Simulation summary

We ran detailed balance with unit sticking on rev-vdW-DF2 on CO adsorbed on Mo/Si-terminated tetragonal MoSi2(110) (remark: this method missed its lab check on binding energies) and found that its log10 of the desorption rate constant in s⁻¹ at 200 °C is -5.3, its log10 of the desorption rate constant in s⁻¹ at 300 °C is -1.7 and its log10 of the desorption rate constant in s⁻¹ at 400 °C is 0.8.

We ran detailed balance with unit sticking on r2SCAN+rVV10//rev-vdW-DF2 on SiF2I2 on Ni-terminated δ-Ni2Si(100), axes b < a < c (remark: the same calculation in rev-vdW-DF2 missed its lab check on binding energies) and found that its log10 of the desorption rate constant in s⁻¹ at 200 °C is 0.5, its log10 of the desorption rate constant in s⁻¹ at 300 °C is 3.4 and its log10 of the desorption rate constant in s⁻¹ at 400 °C is 5.3.

We ran detailed balance with unit sticking on optB88-vdW//rev-vdW-DF2 on AlCl2I adsorbate on Al3Ti(110), Al-terminated (remark: the same calculation in rev-vdW-DF2 missed its lab check on binding energies) and found that its log10 of the desorption rate constant in s⁻¹ at 200 °C is -5.1, its log10 of the desorption rate constant in s⁻¹ at 300 °C is -1.3 and its log10 of the desorption rate constant in s⁻¹ at 400 °C is 1.4.

We ran detailed balance with unit sticking on r2SCAN+rVV10//rev-vdW-DF2 on SiCl2 adsorbed on Ni/Si-terminated NiSi(111) (remark: the same calculation in rev-vdW-DF2 missed its lab check on binding energies) and found that its log10 of the desorption rate constant in s⁻¹ at 200 °C is -11.8, its log10 of the desorption rate constant in s⁻¹ at 300 °C is -6.9 and its log10 of the desorption rate constant in s⁻¹ at 400 °C is -3.4.